{"formula": "polar Pca2₁ Hf0.5Zr0.5O2 containing Sc on 6.25% of cation sites together with compensating O-site vacancies on 1.56% of O sites", "case": "(001) layer under equibiaxial strain of -2%, one Hf15Zr15Sc2O63 special quasi-random cell, domain-wall-free switching with interchange of spacer and polar sublayers", "xc": "HSE06 on r²SCAN+rVV10 geometries", "remark": "not checked against measurements", "switching barrier [meV per formula unit]": 52.6}
{"formula": "gas-phase reaction AsCl3 + H2O → AsCl2(OH) + HCl", "xc": "transition-state theory on ωB97M-V//PBE0-D3(BJ)", "remark": "not checked against measurements; the barrier from the reactants' complex may be much higher", "log10 of the rate per molecule in s⁻¹ under 100 Pa of the co-reactant (200 °C)": -4.5, "log10 of the rate per molecule in s⁻¹ under 100 Pa of the co-reactant (300 °C)": -3.3, "log10 of the rate per molecule in s⁻¹ under 100 Pa of the co-reactant (400 °C)": -2.4}
{"formula": "bare TiN(100)", "case": "inhibitor layer of ethanol (bound by EtOH → C2H5O* + ½ H2), 1.78 nm² cell, 0.6 molecules per nm²", "xc": "r²SCAN+rVV10", "work function [eV]": 2.85}
{"formula": "α-cristobalite SiO2(101) with 4.9 single silanols per nm²", "case": "reaction Zn-O-H* + HfCl4 → Zn-O-HfCl3* + HCl (next cycle's ligand exchange; following O-H* + ZnMe2 → O-ZnMe* + CH4 and then O-ZnMe* + H2O → O-Zn(OH)* + CH4; the grafted Zn is bonded to one O and one OH of the surface), 1.63 nm² cell", "xc": "ωB97M-V//r²SCAN+rVV10", "remark": "not checked against measurements", "adsorption energy before reaction (negative if bound) [eV]": -2.04, "reaction energy (from the separated reactants to the separated products) [eV]": -0.43, "reaction energy (from the separated reactants to the adsorbed products, before desorption) [eV]": -0.67, "desorption energy of the gaseous product [eV]": 0.24}
{"formula": "RuO4 adsorbed on bare bixbyite In2O3(111)", "case": "coverage 0.56 per nm², intact", "xc": "r²SCAN+rVV10", "remark": "the gap nearly closes, so it's sensitive to the cell and method", "shortest bond from adsorbate O to surface In [Å]": 2.35, "shortest bond from adsorbate Ru to surface O [Å]": 2.33, "largest change in Ru-O bond length on adsorption [Å]": 0.050}
{"formula": "hydroxylated monoclinic HfO2(-111), with 2.3 terminal OH and 2.3 bridging OH per nm²", "case": "reaction O-H* + Hf(MeCp)2Me(OMe) → O-Hf(MeCp)Me(OMe)* + MeCpH (first ligand exchange), 1.31 nm² cell", "xc": "transition-state theory on r²SCAN+rVV10", "remark": "this method missed its lab check on barriers; a higher saddle may lie on the way; crowded by its periodic images", "log10 of the rate constant of crossing the barrier in s⁻¹ (from the adsorbed state, 100 °C)": -3.0, "log10 of the rate constant of crossing the barrier in s⁻¹ (from the adsorbed state, 200 °C)": 0.3, "log10 of the rate constant of crossing the barrier in s⁻¹ (from the adsorbed state, 300 °C)": 2.5, "log10 of the rate constant of crossing the barrier in s⁻¹ (from the adsorbed state, 400 °C)": 4.0}
{"formula": "an extra Mo atom in amorphous Zr2Al2O7", "case": "charge +6, mean over cells' lowest sites", "xc": "DFT-r2SCAN", "remark": "this method missed its lab check; a learned potential made the glass", "distance from Mo to its nearest atom [Å]": 1.75}
{"formula": "Sn-doped 4H-SiC (P6₃mc, 1.56% of C sites substituted, 7.6×10²⁰ cm⁻³)", "case": "periodic array of neutral dopants, site beside 4 Si (hexagonal), at the undoped r2SCAN lattice, site symmetry 3m", "xc": "DFT-r2SCAN", "remark": "not checked against measurements; another form is close in energy, and other methods may prefer it", "lattice strain along c if the cell were freed [%]": 0.622, "lattice strain perpendicular to c if the cell were freed [%]": 0.598, "linear lattice strain per dopant density [Å³]": 8.01, "calculated change in the band gap from the dopants' lattice strain alone [eV]": 0.000}
{"formula": "polar orthorhombic (Pca21) HfO2 with Al on 6.25% of the cation sites and compensating vacancies on 1.56% of the O sites, with the dopants filling adjacent cation planes in turn, normal to the polar phase's c axis", "case": "stress-free, Hf30Al2O63 cell", "xc": "DFT-r2SCAN", "mean static permittivity (at fixed strain)": 22.3, "static permittivity along the long axis a (at fixed strain)": 19.4, "static permittivity along b (at fixed strain)": 23.6, "static permittivity along the polar axis c (at fixed strain)": 23.8}
{"formula": "nitrogen substituting for oxygen in amorphous indium gallium zinc oxide (In:Ga:Zn = 2:3:1)", "case": "charge -1, as a nitride ion, with N bonded to Ga at 1.84 Å, Ga at 1.88 Å, Ga at 2.08 Å, In at 2.14 Å", "xc": "DFT-r2SCAN", "remark": "a learned potential made the glass", "highest harmonic wavenumber of the defect's atoms, with the host held [cm-1]": 825, "Bader charge of that N [e]": -1.64}
{"formula": "Si36O75H6 model of amorphous SiO2 with a 1:6 OH-to-Si ratio", "case": "one He atom, in one cell's bottleneck window, ringed by 11 silicon and 11 oxygen atoms, centered 1.54 Å from the nearest atom of the unperturbed matrix, closest approach 1.78 Å between helium and hydrogen", "xc": "transition-state theory on r²SCAN+rVV10", "remark": "not checked against measurements; the glass is a bond-switching model; uncertain by an order of magnitude or more; a real film may be far more permeable", "log10 of the permeability in mol/(m s Pa) (that cell's, dilute gas, 25 °C)": -17.4, "log10 of the permeability in mol/(m s Pa) (that cell's, dilute gas, 200 °C)": -15.8, "log10 of the permeability in mol/(m s Pa) (that cell's, dilute gas, 400 °C)": -15.0}
{"formula": "the reaction NO* → N* + O* on Mo(110) precovered with 10.7 O per nm²", "case": "1.12 nm² cell", "xc": "harmonic transition-state theory on r²SCAN+rVV10//rev-vdW-DF2", "remark": "the same calculation in rev-vdW-DF2 missed its lab check on clean surfaces' barriers; the layer rearranges into a higher form than its reference, and a lower one may exist; the layer has a lower arrangement that the search missed; the barrier may be too high, as the path starts above the reactants' lowest state; no saddle was found on the path", "log10 of the forward rate constant in s⁻¹ (200 °C)": 8.5, "log10 of the forward rate constant in s⁻¹ (300 °C)": 9.4, "log10 of the forward rate constant in s⁻¹ (400 °C)": 10.0, "log10 of the backward rate constant in s⁻¹ (300 °C, per site at unit coverages)": -20.3}
{"formula": "ZrO2 (Pca2₁)", "case": "(011) film, 0% biaxial strain, single domain, axis 1 = long axis, axis 3 ∥ P (fluorite reference)", "xc": "DFT (LDA)", "remark": "not checked against measurements", "elastic constant C11 [GPa]": 405, "elastic constant C22 [GPa]": 394, "elastic constant C33 [GPa]": 373, "elastic constant C23 [GPa]": 133, "elastic constant C13 [GPa]": 129, "elastic constant C12 [GPa]": 167}
{"formula": "gas-phase reaction Ru(chd)(CO)2 + SiF(OH)(OSiH3)2 → RuH(OSiF(OSiH3)2)(chd)(CO)2", "case": "second reactant: a molecular model of a silanol beside a fluoride; surface modeled: silica; chd: 1,3-cyclohexadiene", "xc": "ωB97X-D3(BJ)", "remark": "the path may end in a higher isomer of the product", "H-O distance (broken bond, in the product) [Å]": 3.68, "H-O Mayer bond order (broken bond, in the product)": 0.00, "Ru-H distance (new bond in the product) [Å]": 1.59, "Ru-H Mayer bond order (new bond in the product)": 0.79, "Ru-O distance (new bond in the product) [Å]": 2.14, "Ru-O Mayer bond order (new bond in the product)": 0.48}
{"formula": "gas-phase reaction Si2H6 + H2O → SiH3(OH) + SiH4", "xc": "PBE0-D3(BJ)", "remark": "not checked against measurements", "reaction enthalpy at 298 K [kJ/mol]": -65.4, "reaction entropy at 298 K and 1 bar [J/(mol K)]": 0}
{"formula": "CH3CO* dissociation to CH3C* + O* at the (0001) surface of ruthenium", "xc": "harmonic transition-state theory on r²SCAN+rVV10//rev-vdW-DF2", "remark": "the same calculation in rev-vdW-DF2 missed its lab check on barriers", "log10 of the forward rate constant in s⁻¹ (200 °C)": 3.4, "log10 of the forward rate constant in s⁻¹ (300 °C)": 5.0, "log10 of the forward rate constant in s⁻¹ (400 °C)": 6.0, "log10 of the backward rate constant in s⁻¹ (300 °C, per site at unit coverages)": -6.8}
{"formula": "the reaction CH2NH* → CH2* + NH* on Ir(111)", "xc": "optB88-vdW//rev-vdW-DF2", "remark": "the same calculation in rev-vdW-DF2 missed its lab check", "activation barrier from the adsorbed reactant [eV]": 1.40, "energy of the transition state relative to the gas-phase reactant [eV]": -0.41}
{"formula": "pristine Si(001)(2×1)", "case": "band of the antisymmetric Ge-H stretch of GeH3 bonded to Ge (2 modes per cell) at the reacting site after the step GeH4(g) → GeH3* + H* (at neighbouring atoms of two dimers in one row (bare Ge and bare Ge)), cell covering 2.4 square nanometres", "xc": "r²SCAN+rVV10", "remark": "the product may have lower forms", "harmonic wavenumber (intensity-weighted mean) [cm-1]": 2158, "anharmonic wavenumber (Morse estimate) [cm-1]": 2081, "harmonic wavenumber with D in place of H [cm-1]": 1539}
{"formula": "the gas-phase ligand exchange ReCl5 + Si2H6 → ReHCl4 + SiH3SiH2Cl", "xc": "ωB97M-V//ωB97X-D3(BJ)", "Eckart tunneling factor at the highest transition state (100 °C)": 1, "Eckart tunneling factor at the highest transition state (200 °C)": 1, "Eckart tunneling factor at the highest transition state (300 °C)": 1, "Eckart tunneling factor at the highest transition state (400 °C)": 1}
{"formula": "gas-phase abstraction Cu(iPr-amd) + CH3 → Cu(CH3CH(CH2)NC(CH3)NCH(CH3)CH3) + CH4", "case": "iPr-amd: N,N'-diisopropylacetamidinate", "xc": "transition-state theory with Eckart tunneling on ωB97M-V//ωB97X-D3(BJ)", "remark": "not checked against measurements; the pair may be trapped as a complex", "log10 of the reaction probability per collision (100 °C, high-pressure limit)": -9.5, "log10 of the reaction probability per collision (200 °C, high-pressure limit)": -8.8, "log10 of the reaction probability per collision (300 °C, high-pressure limit)": -8.2, "log10 of the reaction probability per collision (400 °C, high-pressure limit)": -7.7}
{"formula": "ligand substitution [Cd(H2O)7]²⁺ + C2H3O2⁻ ⇄ [Cd(C2H3O2)(H2O)6]⁺ + H2O in aqueous medium", "case": "ligand, in any protonation state: acetate", "xc": "LC-ωPBE-D3(BJ)/SMD//B3LYP-D4 with no outer waters", "remark": "the same calculation in ωB97M-V/SMD missed its lab check; the method's mean absolute error on like measurements is 8.8 log units", "log10 of the binding constant at 25 °C": 4.4}
{"formula": "gas-phase reaction La(NHMe)3 → La(NHMe)2 + NHMe", "xc": "a collision-limit estimate on CCSD(T)//PBE0-D3(BJ)", "remark": "not checked against measurements", "log10 of an upper bound on the high-pressure rate constant in s⁻¹ (200 °C)": -19.7, "log10 of an upper bound on the high-pressure rate constant in s⁻¹ (300 °C)": -12.8, "log10 of an upper bound on the high-pressure rate constant in s⁻¹ (400 °C)": -8.1}
{"formula": "Se + Rb system (two neutral atoms in free space)", "case": "vs. Ecm, classical scattering on the repulsive part of V(r), lowest state found", "xc": "scalar-relativistic ωB97M-V", "remark": "not checked against measurements", "momentum-transfer cross section (at 100 eV) [Å²]": 4.69, "momentum-transfer cross section (at 300 eV) [Å²]": 2.81, "momentum-transfer cross section (at 1000 eV) [Å²]": 1.47, "momentum-transfer cross section (at 3000 eV) [Å²]": 0.774}
{"formula": "amorphous Ga-Zn oxide (Ga:Zn = 5:1)", "case": "Ga atom (bonded to 5 O at 1.86 to 2.08 Å), defect-free, quenched sample 2", "xc": "LAK on r²SCAN geometries", "remark": "such values missed their lab check; a learned potential made the glass", "quadrupole coupling C_Q of ⁷¹Ga [MHz]": -17.3}
{"formula": "the gas-phase reaction Be(NMe2)2 → BeH(NMe2) + MeN=CH2", "xc": "ωB97M-V//PBE0-D3(BJ)", "remark": "not checked against measurements; the saddle lies below the separated products", "activation enthalpy at 298 K (one step) [kJ/mol]": 168.1, "Gibbs energy of activation at 298 K and 1 bar (one step) [kJ/mol]": 166, "Gibbs energy of activation at 500 K and 1 bar (one step) [kJ/mol]": 164, "Gibbs energy of activation at 700 K and 1 bar (one step) [kJ/mol]": 162}
{"formula": "tetragonal Al2Cu", "sg": "I4/mcm", "case": "Cl substituting for Al in an off-center position", "xc": "PBEsol + defect scattering theory", "remark": "not checked against measurements", "residual resistivity in the dilute limit (averaged over directions) [μΩ cm per at.%]": 13.4}
{"formula": "rutile-type TiO2 with 2 substitutional Al on the Ti sublattice and 1 vacancy on the O sublattice per 8-formula-unit cell", "case": "film orientation: (101), in-plane lattice: clamped to RuO2, space group: P1, configuration: lowest in energy found, axes: ideal rutile cell", "xc": "DFT-PBEsol", "remark": "the same calculation in PBEsol on the r2SCAN+rVV10 structure missed its lab check", "optical permittivity along a": 5.62, "optical permittivity along b": 5.51, "optical permittivity along c": 6.49}
{"formula": "gas-phase reaction SbEt2 → SbEt + Et", "xc": "a collision-limit estimate on ωB97M-V//PBE0-D3(BJ)", "remark": "not checked against measurements", "log10 of an upper bound on the high-pressure rate constant in s⁻¹ (200 °C)": -3.6, "log10 of an upper bound on the high-pressure rate constant in s⁻¹ (300 °C)": 0.4, "log10 of an upper bound on the high-pressure rate constant in s⁻¹ (400 °C)": 3.3}
{"formula": "amorphous indium zinc oxide with an atomic In:Zn ratio of 1:1", "case": "Zn atom (bonded to 4 O at 1.95 to 2.07 Å), defect-free quenched configuration #2", "xc": "DFT-r2SCAN", "remark": "such values missed their lab check; a learned potential made the glass; the sign means little, as η is near 1", "quadrupole coupling C_Q of ⁶⁷Zn [MHz]": 17.3, "field-gradient asymmetry η": 0.94}
{"formula": "cluster of 3 Ag atoms on the clean W termination of WC(0001)", "case": "lowest total energy among the structures sampled, no cluster-surface reaction", "xc": "DFT-PBEsol", "remark": "the same calculation in r2SCAN+rVV10 missed its lab check", "binding energy per atom against isolated adatoms (positive if bound) [eV]": 0.06, "energy to detach one atom as an isolated adatom [eV]": 0.21, "energy per atom relative to the bulk metal [eV]": 0.00, "binding energy per atom against free atoms (positive if bound) [eV]": 3.08}
{"formula": "Al2O3 (amorphous, 7.2 surface OH per nm²)", "case": "C atom (in CHO2; bonded to H and 2 O) of reacted HCOOH (split into CHO2 (on Al) and H (on O)), areal coverage of 0.90 per square nanometer", "xc": "HSE06 ΔSCF on r²SCAN+rVV10 geometries", "remark": "not checked against measurements; one small patch, and a learned potential made the glass; the surface is metastable, as it has a lower form; other products may be lower; less sure, as electrons probably drifted into a level that the hole pulls down", "core-level C 1s binding-energy shift (relative to C bonded to H and 2 O in gaseous HCOOH) [eV]": -1.42}
{"formula": "Al substituting for Sc at the coincidence interface of Al3Sc(111) with two sheets of graphene", "case": "most stable site, one antisite atom per 0.87 nm², matched at 3:16 surface cells, rotated by 30°, graphene strained by 1.8% and 1.8%", "xc": "r²SCAN+rVV10", "remark": "an idealized interface, with no sites tried inside the graphene", "shortest Al-Al distance from the antisite atom [Å]": 2.85, "shortest Al-C distance from the antisite atom [Å]": 3.54, "Bader charge of the Al antisite atom [e]": 0.16, "Voronoi volume of the Al antisite atom [Å³]": 20.9}